MACE-MPA-0 (machine-learned potential) gives InAl3P3As in P3m1 a lowest optical phonon at the zone centre (negative if imaginary) of 56.80 cm⁻¹. r²SCAN+D4 gives ThOHF in R$\bar{3}$m a volume of 13 Å³/atom. r2SCAN predicts that TiRuSi in P-62m (on the lattice of TiCoSi) has a mean distance to the nearest neighbour of 2.383 Å and a mean distance from the Ru site to its 12 nearest neighbours of 2.623 Å. HSE06 predicts that ordered CdSnS$_{1.5}$Se$_{0.5}$ in Cm (on the lattice of Pb2Sn2S3Se) has a calculated band gap of 1.4 eV.